Computed values

Q: What does rev-vdW-DF2//r2SCAN+rVV10 give for the etch step *Ga + *OH + HF(g) → *Ga-F + H2O(g) (HF turning OH into H2O) on (0001) surface of GaN with three quarters of the topmost gallium atoms capped by OH and the remainder by H₂O (lateral cell area of 1.05 nm²) (remark: not checked against measurements; a higher saddle may lie on the way; the polar slab has an unscreened field; the saddle covers only a later part of the step; the surface is metastable, as it has a lower form)?
A: The activation barrier relative to the initial state is 0.36 eV, the energy of the TS referenced to the separated reactants is -0.56 eV and the overall activation barrier including product desorption (maximum energy increase from any state to a subsequent one) is 0.66 eV.

Q: What does HSE06 on r2SCAN geometries give for a Ga atom (bonded to 4 O; 2.37 Å from the defect) at interstitial H (charge -1; as a hydroxyl; nearest metals Ga at 2.4 Å, In at 2.6 Å, In at 2.6 Å, Zn at 3.0 Å and Ga at 3.2 Å) in melt-quenched amorphous InGaZnO₄ (quench rate 270 K/ps) (remark: such values missed their lab check; a learned potential made the glass; it may ionize in a larger cell; metals trap two of the electrons, and in HSE06 such forms are almost never as stable as charge +1; includes a lasting rearrangement of the glass)?
A: The C_Q(⁷¹Ga) is 18.6 MHz.

Q: What does transition-state theory on ωB97M-V//r2SCAN+rVV10 with a CCSD(T) cluster correction give for the reaction SiH4(g) → SiH3* + H* (dissociative adsorption) at the two atoms of one dimer (bare Ge and bare Ge) on otherwise H-covered Si(001)-2×1 (2.36 nm² cell) (remark: r2SCAN+rVV10 missed its lab check on barriers)?
A: The lg(r/s⁻¹) per free surface site, gas → TS, 1 Torr, 400 °C is 0.3, the lg(r/s⁻¹) per free surface site, gas → TS, 1 Torr, 600 °C is 1.0, the lg(r/s⁻¹) per free surface site, gas → TS, 1 Torr, 800 °C is 1.5, the lg(r/s⁻¹) per free surface site, gas → TS, 1 Torr, 1000 °C is 1.9, the log10[k(400 °C)/s⁻¹], starting from the adsorbed state is 7.5 and the log10[k(600 °C)/s⁻¹], starting from the adsorbed state is 8.5.

Task: estimate the PBE0-D3(BJ)//ωB97X-D3(BJ) result for the gas-phase dissociative ionization e⁻ + MgCl(OMe) → Mg(OMe)⁺ + Cl + 2 e⁻ (remark: not checked against measurements).
Answer: thermochemical threshold Eth(0 K) 12.15 eV

Q: What does transition-state theory on optB88-vdW//r2SCAN+rVV10 give for bis(hexafluoroacetylacetonato)copper adsorbed on bare Cu(111) slab (lateral cell area: 1.48 nm²) (remark: not checked against measurements; a lower, reacted state exists; the adsorbed molecule has a nearly broken bond)?
A: The Arrhenius desorption activation energy of the intact molecule at 250 °C is 1.75 eV, the log10 of the rate constant for non-dissociative desorption in s⁻¹ at 150 °C is -4.3, the log10 of the rate constant for non-dissociative desorption in s⁻¹ at 250 °C is -0.3, the log10 of the rate constant for non-dissociative desorption in s⁻¹ at 350 °C is 2.4 and the log10 of the rate constant for non-dissociative desorption in s⁻¹ at 450 °C is 4.3.

Task: estimate the one-shot HSE06 on r2SCAN+rVV10 orbitals and geometries result for a free-standing α-Al₂O₃(011̄2) slab (corundum, R3̄c) with 8 cation layers (orientation given for a 4.8 × 4.8 × 13.0 Å bulk cell, each surface carrying 1 adsorbed NH₃ per 24 Å²) (remark: not checked against measurements).
Answer: surface energy (mean of both faces, relative to the crystal and free NH3 at 0 K) 0.95 J/m², energy relative to bulk corundum (α phase, R3̄c) and isolated NH₃ at 0 K 179.8 meV per cation and adsorption energy per NH₃ relative to the bare film (negative if favorable) -1.295 eV

Task: estimate the detailed balance with unit sticking on r2SCAN+rVV10//rev-vdW-DF2 result for CH₃C(O)CHCCH₂/IrSi(011), Si-terminated, axes b < a < c (remark: the same calculation in rev-vdW-DF2 missed its lab check on binding energies).
Answer: log10 of the thermal desorption rate constant k_des in s⁻¹ at 200 °C -14.4, log10 of the thermal desorption rate constant k_des in s⁻¹ at 300 °C -8.4 and log10 of the thermal desorption rate constant k_des in s⁻¹ at 400 °C -4.2

Q: What does DFT-r2SCAN give for interstitial C in a stack of a-SiO₂ between Ru(0001) electrodes, O-enriched by 1.1 per nm² (interface #1, 1.0 Å from the electrode's outermost atomic layer, 10.5×10¹³/cm²) (remark: one site in one model)?
A: The defect-induced gain in Bader electrons of the electrode is -0.65, the shortest bond distance from the C atom, to a neighboring Ru is 1.91 Å and the net Bader charge of the C atom is -0.68 e.

Task: estimate the ωB97M-V//ωB97X-D3(BJ) result for gaseous Nb(SH) (name: (sulfanyl)niobium) (remark: a ground state's spin is unsure).
Answer: ΔE_relax (anion, neutral geometry → anion geometry) -0.02 eV

Q: What does one-shot HSE06 on r2SCAN+rVV10 orbitals and geometries give for a free-standing (001) film of 6 cation layers cut from polar orthorhombic (Pca21) HfO2 (polar axis c, with 3 H2O taken up on each face and 1 × (H⁺ taken off on the positive face and H⁺ added on the negative face) per 26 Å² cell) (remark: not checked against measurements; some molecules are loosely bound and turn easily; sensitive to the arrangement of H; the k-mesh can miss a band edge)?
A: The electron affinity (EA) based on the bulk conduction band edge, on the face with positive polarisation charge is 0.88 eV and the electron affinity from the bulk CBM at the negative polar surface is -0.24 eV.

Task: estimate the r2SCAN+rVV10 result for the band of the skeletal bend at N bonded to two C and Hf (mixed with the skeletal bend at Hf bonded to five N; the lower in wavenumber of 2 such; one mode per cell) at the reacting site after the step N-H* + Hf(NEtMe)4 → N-Hf(NEtMe)3* + HNEtMe on α-cristobalite SiO₂(101) with a surface NH₂ density of 4.9 nm⁻² (lateral cell size 1.6 nm²) (remark: one of several forms of this termination; the product may have lower forms; less sure, as it couples to atoms that were held).
Answer: relative weight of the specified vibration in the band 43 %

Task: estimate the BEEF-vdW on rescaled rev-vdW-DF2 geometries result for C in place of one Si atom 3.1 Å below the Si-terminated PtSi(011) surface (axes b < a < c, C relaxes off the site) (remark: the same calculation in rev-vdW-DF2 missed its lab check on pure metals).
Answer: substitution energy E_subst with CH₄ gas minus 2 H₂ as the C source and solid Si as the Si sink 5.09 eV and energy of segregation from the corresponding site 5.1 Å deep to this site (negative if favorable) 0.40 eV